Calculated properties

When Ti$_3$Au$_2$C$_2$ (P6$_3$mc, No. 186) is calculated with r2SCAN, the density is 9.92 g/cm³, the energy above competing phases is 20 meV/atom, the cohesive energy is 5.92 eV/atom and the states at Fermi level is 0.42 per eV per atom. We ran r²SCAN+rVV10 on La4GeS3 (I4/mmm) and found that its density is 5.64 g/cm³, its energy above competing phases is -6 meV/atom, its cohesive energy is 5.92 eV/atom and its states at Fermi level is 0.37 per eV per atom. We ran r2SCAN on SiPN$_3$ (Cc, No. 9) and found that its density is 2.99 g/cm³, its energy above competing phases is 8 meV/atom and its cohesive energy is 5.30 eV/atom. When Y$_5$Ag$_2$Sb$_2$ (Cmce, No. 64) is calculated with r²SCAN+rVV10, the density is 6.16 g/cm³, the energy above competing phases is 70 meV/atom, the cohesive energy is 4.46 eV/atom and the states at Fermi level is 0.58 per eV per atom. We ran r2SCAN on Sr$_3$WO$_6$ (R$\bar{3}$, No. 148) and found that its density is 5.63 g/cm³, its energy above competing phases is 22 meV/atom and its cohesive energy is 6.01 eV/atom. We ran r2SCAN on LiHgCd3InTe2Se4 (P-421m) and found that its density is 5.64 g/cm³, its energy above competing phases is 48 meV/atom and its cohesive energy is 2.54 eV/atom. We ran r2SCAN on Th$_3$PaAl$_8$ (P6/mmm, No. 191) and found that its density is 6.85 g/cm³, its energy above competing phases is 45 meV/atom, its cohesive energy is 4.83 eV/atom and its states at Fermi level is 0.21 per eV per atom. When Ba$_2$CaTeO$_6$ (Fm$\bar{3}$m, No. 225) is calculated with r2SCAN, the density is 6.01 g/cm³ and the cohesive energy is 5.18 eV/atom. In experiments on it, the density is 6.04 g/cm³ (perovskite-type, X-ray density). We ran r²SCAN+rVV10 on CdSnBr$_4$ (C2/m, No. 12) and found that its density is 4.86 g/cm³, its energy above competing phases is 39 meV/atom and its cohesive energy is 2.69 eV/atom. We ran r2SCAN on Fe15Rh8B6 (Fm-3m) and found that its density is 8.61 g/cm³, its energy above competing phases is 56 meV/atom, its cohesive energy is 5.39 eV/atom and its states at Fermi level is 0.67 per eV per atom. When Nb$_2$AuB$_3$ (Cmcm, No. 63) is calculated with r2SCAN, the density is 10.14 g/cm³, the energy above competing phases is 51 meV/atom, the cohesive energy is 6.44 eV/atom and the states at Fermi level is 0.32 per eV per atom. When Zr$_5$Sb$_3$O (P6$_3$/mcm, No. 193) is calculated with r2SCAN, the density is 7.88 g/cm³, the cohesive energy is 5.55 eV/atom and the states at Fermi level is 0.411 per eV per atom.